Simulation summary

* monoclinic Sn$_{3}$Se$_{4}$(001) surface in C2/m, #12, 18.6 Å film: HSE06 calculated electronic band gap 0.00 eV
* Nb3CoBi in P21/m: PBEsol volume per atom 18.1 A^3/atom
* triclinic Ga$_{2}$CdZnCu$_{2}$S$_{6}$ in P1, #1: HSEsol average electron effective mass 0.19 m₀
* orthorhombic GaInAsSb in P222$_{1}$, #17: PBEsol formation energy per atom -0.13 eV per atom
* hexagonal GaCo$_{3}$Sc$_{2}$ in P6$_{3}$/mmc, #194: HISS (remark: doubtful: it relaxed to a cell whose proportions differ from the given one's by over 8%) calculated electronic band gap 0.00 eV
* InSnSb in R3m, Tl substituting for In (site 1 of 2), 1 in 8: PBEsol substitution energy E$_{sub}$ 0.05 eV
* FeCo4Ni in P3m1: HSE06 calculated electronic band gap 0.00 eV
* Zr4CoNi3Si4 in Pm: PBEsol volume per atom 14.6 A^3/atom
* monoclinic PtPd$_{7}$Zr$_{4}$Mg$_{4}$ in Cm, #8: SevenNet-l3i5 (machine-learned potential) Hill-averaged shear modulus G$_{H}$ 26.34 GPa, E$_{Hill}$ 73.33 GPa, highest Γ-point phonon frequency of the simulation cell 297.4 cm^-1, alloy formation enthalpy from the P63/mmc parent compounds MgZrPd$_{2}$ and MgZrPt$_{2}$ -5.714 meV per atom, Poisson's ratio (Hill) 0.392, v$_{L}$ (polycrystal) 4.319 km/s
* Rh2Ni2AsP in P4mm, Co substituting for As, 1 in 4: HSE06 (remark: doubtful: it includes the strain energy of another functional's geometry) substitution energy E$_{sub}$ 2.60 eV
* monoclinic VZrS$_{4}$(010) surface in Pc, #7, 12.0 Å film: PBEsol net spin moment 0.17 μ_B/atom
* rhombohedral Cu$_{3}$Ag$_{2}$Pt(11-20) surface in R3m, #160, 5.4 Å film: r²SCAN (remark: doubtful) DOS near E$_{F}$ (about ±0.2 eV) 0.361 states/eV per atom